Computed values

Formula	System	Method	Remark	Result
amorphous In-Ga oxide (In:Ga = 1:2)	Ga atom (bonded to 4 O; to 5 O without the defect; 2.26 Å from the defect) at an O vacancy (charge +2; the missing O was bonded to 3 In and 1 Ga; nearest metals Ga at 2.3 Å, In at 2.3 Å, In at 2.4 Å, In at 2.7 Å and Ga at 2.9 Å)	r2SCAN	such values missed their lab check; a learned potential made the glass	C_Q(⁷¹Ga) -19.3 MHz; quadrupole asymmetry parameter η 0.25
non-crystalline In-Ga oxide of metal composition In:Ga = 1:5	Ga atom (bonded to 4 O; 3.03 Å from the defect) at interstitial H (charge -1; as H on metal; nearest metals Ga at 1.5 Å, Ga at 3.0 Å, Ga at 3.0 Å, Ga at 3.2 Å and Ga at 3.3 Å)	LAK on r²SCAN geometries	such values missed their lab check; a learned potential made the glass; usually not the lowest form at this charge	C_Q(⁷¹Ga) -22.8 MHz